Within RPBE, Ti solute atom at the Σ3 (112) symmetric tilt grain boundary about [11̄0] in fcc Rh (one solute atom per 0.71 nm²) (remark: only its sign in r2SCAN was checked against measurements) is found to have a Rice-Wang ΔW_sep per solute, most favorable free-surface site on either side of the fracture (< 0 embrittling) of -0.19 eV.